Computed values

Crystal; Space group; System; measured; Method; Remark; Result
Sr2In3; Fdd2; neutral In vacancy defect (10-fold site), 30-atom supercell, In-rich conditions; -; DFT (r2SCAN); -; formation energy E_f 1.00 eV
chalcopyrite AgTlS2; -; -; -; DFT (r2SCAN); -; "density 6.084 g cm⁻³; average nearest-neighbour interatomic distance 2.548 Å; lattice parameter a 5.926 Å; c 11.70 Å; average nearest-neighbor distance around Tl (CN = 4) 2.569 Å"
NbWMoCo5; Amm2; -; -; DFT-PBEsol; -; "density of states within about 0.4 eV of the Fermi energy 1.078 states/eV per atom; spin polarization around the Fermi energy 1.45 %; max. atomic spin moment ms 0.455 μB"
Sr6ZrO8; Fm-3m; -; -; DD-RSH-CAM; -; "computed largest eigenvalue gap in the neighborhood of the Fermi level 6.699 eV; computed highest occupied to lowest unoccupied eigenvalue gap 6.699 eV"
Zr4InN2; Cmcm; Ga replacing In, on 1 of 4 sublattice sites; -; hybrid DFT (HSE06); -; density of states within about 0.4 eV of the Fermi energy 0.304 states/eV per atom
β-RbCO2; -; -; -; hybrid DFT (HSE06); -; "computed largest eigenvalue gap in the neighborhood of the Fermi level 4.756 eV; computed highest occupied to lowest unoccupied eigenvalue gap 4.756 eV"
MgAu2Sn; Fm-3m; -; -; MACE-MPA-0 (machine-learned potential); -; frequency of the lowest Γ-point optical mode (negative values denote imaginary frequencies) 54.21 cm⁻¹
ordered Mg0.5Hg0.5Te; I-42d; -; -; DFT (r2SCAN); -; CBM effective mass 0.12 m₀
tetragonal PTO; -; As replacing O (1-fold site), on 1 of 18 sublattice sites; -; DFT (LDA); -; "cell spin magnetic moment 0.942 μB; max. atomic spin moment ms 0.531 μB"
Ca2Pd3Zn; R-3m; neutral Zn vacancy defect, 24-atom cell, chemical potentials of the pure elements; -; DFT (LDA); doubtful: it includes the strain energy of another functional's geometry; formation energy E_f 2.19 eV
InSbSe3; -; neutral Sb on the In site in a sheet, 35-atom cell, chemical potentials of the pure elements; -; TM; doubtful: it includes the strain energy of another functional's geometry; formation energy E_f 0.70 eV
chalcopyrite copper aluminum sulfide; -; Ni replacing Al, on 1 of 8 sublattice sites; undoped CuAlS2 (chalcopyrite, I-42d): band gap = 3.5 eV (direct); DFT (r2SCAN); -; "computed largest eigenvalue gap in the neighborhood of the Fermi level 1.741 eV; computed highest occupied to lowest unoccupied eigenvalue gap 0.125 eV"